Compound, Symmetry, System, Functional, Remark, Result
SiO2 on (11-20) 4H-SiC, -, Si atom (bonded to 1 F at 1.59 Å and 3 C at 1.81 to 1.89 Å; bonded to the added F; 0.8 Å into the 4H-SiC from the interface) at a Si dangling bond (backed by three C) with added F (charge 0; 0.2 Å into the 4H-SiC from the interface) in a stack, PBEsol ΔSCF on HSE06 geometries, atoms' shifts narrowly missed their lab check; one small model of the interface; the frozen core made Si's shifts 12% too large in test molecules, Si 2p BE shift vs. the same atom without the defect 0.78 eV; initial-state contribution to the Si 2p core-level shift relative to the same atom without the defect 0.62 eV; final-state (screening) contribution to the Si 2p binding energy shift relative to the same atom in the defect-free structure 0.16 eV
isolated neutral Na–Br atom pair, -, lowest electronic state found, scalar-relativistic r2SCAN, -, HOMO level at 0.5 Å separation -4.83 eV; HOMO level at 0.6 Å separation -4.89 eV; HOMO level at 0.7 Å separation -4.81 eV; HOMO level at 0.8 Å separation -4.78 eV; HOMO level at 0.9 Å separation -4.70 eV; HOMO level at 1 Å separation -4.61 eV
Co solute atom at the [1-10]-axis Σ11 symmetric tilt CSL boundary on the (113) plane of fcc Ir, -, one solute atom per 0.86 nm², PBEsol, only its sign in r2SCAN was checked against measurements, "Δ(2γ_int) per solute atom in the Rice-Wang model, solute in the as-cleaved position (negative = embrittling) -0.09 eV"
"Si0.5Ge0.5(100)-(2×1), with one H on each dimer atom", -, "etch step (*Ge)Ge(OH)3 + H2O(g) + H2O(g) → *GeH + Ge(OH)4(g) + H2O(g) (H2O breaking the last Ge-Ge back bond, with a second H2O as the proton's relay; once the site has reacted with 2 H2O), 1.22 nm² cell", transition-state theory on RPBE//r2SCAN+rVV10, r2SCAN+rVV10 missed its lab check on barriers; a higher saddle may lie on the way; a lower path may exist; one random arrangement of the alloy, log10(k/s⁻¹) from the adsorbed state at 25 °C -17.7; log10(k/s⁻¹) from the adsorbed state at 250 °C -5.2; log10(k/s⁻¹) from the adsorbed state at 600 °C 1.5
the reaction CH3CH2CH2CH3* → CH3CH2CH2CH2* + H* on Al-terminated θ-CuAl2(001), -, -, harmonic transition-state theory on optB88-vdW//rev-vdW-DF2, the same calculation in rev-vdW-DF2 missed its lab check on barriers, "log₁₀ of the forward rate constant k_f (s⁻¹) at 200 °C -2.4; log₁₀ of the forward rate constant k_f (s⁻¹) at 300 °C 0.1; log₁₀ of the forward rate constant k_f (s⁻¹) at 400 °C 1.9; log10(k_rev/s⁻¹) at 300 °C, per site at unit coverages 1.8; log10 of the reaction probability per incident gas molecule at 300 °C -11.7"
gaseous YH2(NH2), -, name: amidodihydridoyttrium, binary-encounter-Bethe (BEB) theory on Hartree-Fock orbitals with an ωB97M-V threshold, not checked against measurements; Hartree-Fock's electronic state may differ from DFT's, "rate coefficient for ionization by electron impact (Maxwell–Boltzmann distribution, k_BT_e = 2 eV) 5.1e-16 m³/s; rate coefficient for ionization by electron impact (Maxwell–Boltzmann distribution, k_BT_e = 3 eV) 3.4e-15 m³/s; rate coefficient for ionization by electron impact (Maxwell–Boltzmann distribution, k_BT_e = 5 eV) 1.8e-14 m³/s; rate coefficient for ionization by electron impact (Maxwell–Boltzmann distribution, k_BT_e = 10 eV) 7.6e-14 m³/s"
4-layer stack of H-MoTe2 in AbA BcB CaC AbA stacking, -, "sites lettered from the bottom, anions in capitals", HSE06 on r2SCAN+rVV10 geometries, not checked against measurements, absolute K-point VBM position (referenced to the vacuum above) -5.208 eV; layer 1 character of the valence-band maximum (bottom layer = 1) 0.00 %; layer 2 character of the valence-band maximum (bottom layer = 1) 0.00 %; layer 3 character of the valence-band maximum (bottom layer = 1) 1 %; layer 4 character of the valence-band maximum (bottom layer = 1) 99 %; vacuum-aligned CBM at fractional position 0.60 along Γ→K (top-side vacuum reference) -3.871 eV
one Sc atom on free-standing monolayer 1T-PtSe2 with one Se vacancy in the upper face, -, -, RPBE on r2SCAN+rVV10 geometries, "not checked against measurements; from below, a trap on the path costs more to leave; leaving the opening costs more", "E_a for penetration of the sheet from above, from the landing site 1.09 eV; permeation barrier through the sheet from the lower side, relative to the adsorption site where the atom lands 0.18 eV"
a 5-layer stack of WSe2 in AbA BcB CaC BcB AbA stacking, -, "sites lettered from the bottom, anions in capitals", HSE06 on r2SCAN+rVV10 geometries, not checked against measurements, calculated band gap 1.64 eV
bare Cu(111), -, "reaction Hf(OtBu)4 → C16H35HfO4* + H* (by C-H scission; Hf(OtBu)4 = tetrakis(tert-butoxo)hafnium) at a full inhibitor layer of acetylacetone (enol) (bound by Hacac → C5H7O2* + ½ H2; 2.7 per nm²), less one molecule per cell,, 1.48 nm² cell", optB88-vdW//r2SCAN+rVV10, "not checked against measurements; the inhibitors move aside, over an unknown barrier", "apparent barrier (transition state vs. separated reactants) 0.30 eV; ΔE‡ (from the adsorbed state) 1.65 eV; ΔE‡ shift of the TS level by the inhibitor (inhibited − uninhibited, best site on each) 0.15 eV; reaction energy with the products still adsorbed, referenced to the separated reactants -0.23 eV"
gas-phase dissociative ionization e⁻ + W(CO)5(NCMe) → W(CO)4(NCMe)⁺ + CO + 2 e⁻, -, NCMe: acetonitrile, B2GP-PLYP-D3(BJ)//ωB97X-D3(BJ), not checked against measurements, thermodynamic threshold energy at 0 K 9.21 eV
alpha-aluminum oxide, "R-3c, #167", "C–vacancy defect pair (CAl–VO), charge +3, C1 symmetry, local vibrational mode: the highest of 3", PBEsol at r2SCAN's lattice, "its lab check passed, but had no case like this", harmonic frequency 1475 cm⁻¹
bare Ru(0001) versus amorphous SiO2 with 4.1 OH per nm², -, "initial uptake of MoCl5 after the inhibitor aniline (100 Pa; a layer with a one-molecule gap in each cell wherever it stays), precursor at 10 Pa", transition-state theory on optB88-vdW//r2SCAN+rVV10 (no better than guessing on published processes), "r2SCAN+rVV10 missed its lab check on sticking probabilities; first steps on ideal surfaces, not a film's selectivity; one patch of a glass that a learned potential made; the slab has a lower form; this approach missed its lab check on selectivity; uptake on Ru(0001) may be too high; uptake on SiO2 may be too low", "lg of the substrate-to-substrate uptake rate ratio, Ru(0001) divided by SiO2, T = 250 °C 0.0; lg of the substrate-to-substrate uptake rate ratio, Ru(0001) divided by SiO2, T = 400 °C 0.4; lg of the substrate-to-substrate uptake rate ratio, Ru(0001) divided by SiO2, T = 550 °C 1.0"
Ti-alloyed polar Pca2₁ ZrO2 with Ti on 6.25% of cation sites, -, "clamped to the polar phase's (001) plane at -1% biaxial strain, in its own lowest orientation, one quasi-random Zr30Ti2O64 cell", PBEsol, not checked against measurements, calculated band gap (counting any defect levels) 3.04 eV
RhCp(C2H4)2/N2O thermal ALD process for Rh on Rh(111), -, "doses: 10 Pa for 2 s then 100 Pa for 10 s, with 5 s purges", a mean-field microkinetic model on optB88-vdW//rev-vdW-DF2 (worse than guessing on published processes), "this model missed its lab check; the model has no sink for the precursor's carbon, so any that stays limits growth; self-limited growth, with solid C favoured", "net GPC (Rh, 200 °C) 1.7 atoms/nm²"
gas-phase reaction HfCl4 + Si(NH2)4 → Hf(NHSi(NH2)3)Cl3 + HCl, -, second reactant: a molecular model of an amino group; surface modeled: silicon nitride, ωB97M-V//ωB97X-D3(BJ), "not checked against measurements; the saddle lies below the separated products; another of the model's groups binds in the highest saddle, which may lie too low", "Δ‡H at 298 K (singlet PES, referenced to separated reactants) -17.9 kJ/mol"
vapor-phase oxidative addition (OA) step CuCl + N2H4 → Cu(NH2)2Cl, -, -, ωB97M-V//ωB97X-D3(BJ), this method missed its lab check on transition metals' reaction enthalpies; spin-contaminated, ΔH_r(T = 298 K) 1.8 kJ/mol; Gibbs free energy of reaction at 100 °C and 1 bar 49.3 kJ/mol; Gibbs free energy of reaction at 200 °C and 1 bar 61.6 kJ/mol; Gibbs free energy of reaction at 300 °C and 1 bar 73.6 kJ/mol; Gibbs free energy of reaction at 400 °C and 1 bar 85.1 kJ/mol
the gas-phase dissociative ionization e⁻ + RhHCl2 → RhCl2⁺ + H + 2 e⁻, -, -, CCSD(T)//ωB97X-D3(BJ), not checked against measurements; a ground state's spin is unsure, thermodynamic threshold energy at 0 K 12.51 eV
amorphous InGaZnO4 generated with a cooling rate of 270 K/ps, -, "In atom (neighbours O at 2.02, 2.03, 2.15, 2.32 and 2.42 Å; nearest metal In at 3.12 Å; 2.77 Å from the defect) at an O vacancy (charge +1; the missing O was bonded to 3 In and 1 Ga; nearest metals In at 2.1 Å, In at 2.3 Å, Ga at 2.7 Å, In at 2.8 Å and In at 3.6 Å)", HSE06 on r2SCAN geometries, a learned potential made the glass; it may ionize in a larger cell; this form is never the stable one in HSE06, s contribution to the local spin moment in the PAW sphere 0.008 electrons; atomic p spin population (PAW sphere) -0.001 electrons; l = 2 spin population in the atom's PAW augmentation sphere 0.000 electrons
gaseous GaMe2(CH2SiMe3), -, name: dimethyl(trimethylsilylmethyl)gallium, r2SCAN-D4//ωB97X-D3(BJ), this method's mean absolute error is over its lab check's limit, vertical IP 8.55 eV
rutile titania, "P4_2/mnm, #136", S dopant on an O site (SO), DD-RSH-CAM, this charge state isn't settled, "nearest-neighbour S–O distance, charge state +6 1.50 angstrom; S displacement from the ideal lattice site, charge state +6 1.66 angstrom; nearest-neighbour S–Ti distance, charge state 0 2.27 angstrom; S displacement from the ideal lattice site, charge state 0 0.27 angstrom"
rock-salt SrO, -, "stress-free, space group Fm-3m", r2SCAN+rVV10, not checked against measurements, fraction of O character at the top of the valence band 0.95; fraction of Sr character at the top of the valence band 0.05; Sr contribution to the conduction band minimum 0.98
corundum-type gallium(III) oxide, -, "Si interstitial (Si_i), in the growth that favours it most, with chemical potentials relative to the elements of -2.39 eV for Si", r2SCAN with HSE06 band edges, a lower state may be missing; an unsure finite-size correction; not checked against measurements, "formation energy (charge +4, Fermi level at VBM) -9.18 eV; formation energy (charge +3, Fermi level at VBM) -4.81 eV; defect formation energy E^f for a mid-gap Fermi level 0.10 eV"
cobalt (Co), "P6_3/mmc, #194", "P randomly substituted for Co, 3.1 per 100 lattice sites, begun with parallel moments, atoms at rest, averaged over directions, two spin channels in parallel", LDA + Kubo-Greenwood on PBEsol geometries, not checked against measurements; spin mixing could raise it, residual electrical resistivity 24.9 μΩ-cm; residual electrical resistivity normalized by defect concentration 8.0 μΩ cm per % of sites
SnSe2/In2S3 heterobilayer with polar α-In2Se3-type In2S3, -, "1×1 on 1×1 cells, the polar layer strained to fit, the polar layer's dipole away from SnSe2, which lies on its sixfold side", HSE06 on r2SCAN+rVV10 geometries, not checked against measurements, calculated band gap 1.02 eV
Fe, Im-3m, "in shear on (112) along [-1-11], other stresses relaxed", PBEsol, -, lowest Christoffel eigenvalue ρv² over all propagation directions at 17.5% shear strain 9.1 GPa
hydrogen-terminated GaN(000-1) surface, -, "neutral Mg atom on Ga's site, H on three top atoms in four, 1.05 nm² cell", r2SCAN+rVV10, the polar slab has an unscreened field, Bader charge of the Mg atom (in the second atomic layer) 1.70 e; Bader charge of the Mg atom (in the fourth atomic layer) 1.70 e; Bader charge of the Mg atom (in the sixth atomic layer) 1.69 e
one Hf atom on free-standing graphene with a four-atom hole (one C and its three neighbours) whose 6 rim atoms each carry one H, -, -, rev-vdW-DF2 on r2SCAN+rVV10 geometries, not checked against measurements; assumes that the spin changes freely; leaving the opening costs more, trans-sheet penetration energy barrier measured from the as-landed position 0.13 eV
gas-phase dissociative electron attachment e⁻ + Si(CH2tBu)(OMe)3 → Si(CH2tBu)(OMe)2 + OCH3⁻, -, -, B2GP-PLYP-D3(BJ)//ωB97X-D3(BJ), not checked against measurements, thermodynamic threshold energy at 0 K 3.73 eV
CH3CNC* + O* → CH2CNC* + OH* step on the (10-15) surface of Ru, -, -, r2SCAN+rVV10//rev-vdW-DF2, the same calculation in rev-vdW-DF2 missed its lab check, "E_TS − E_IS, with the reactants adsorbed separately as the initial state 1.72 eV"
alpha-quartz silicon dioxide, -, "Zr–O defect pair (Zr_Si–O_i), charge +2, spin 1, about C1 symmetry, nucleus: O with 1 O at 1.22 Å and 1 Si at 1.91 Å, 1.22 Å from the atom with the most spin", r2SCAN on HSE06 geometries, in a test radical the isotropic part was over 25% off the all-electron value, "¹⁷O isotropic hyperfine coupling constant -58.0 MHz; oxygen-17 anisotropic hyperfine constant b, defined by A∥ = a + 2b 33.1 MHz"
tetragonal zirconium dioxide, -, Pd dopant on a Zr site (PdZr), r2SCAN, -, "nearest-neighbour Pd–O distance, charge state +6 1.89 angstrom; Pd displacement from the ideal lattice site, charge state +6 0.76 angstrom; nearest-neighbour Pd–O distance, charge state +3 1.94 angstrom; Pd displacement from the ideal lattice site, charge state +3 0.28 angstrom; nearest-neighbour Pd–O distance, charge state +2 1.93 angstrom; Pd displacement from the ideal lattice site, charge state +2 0.27 angstrom"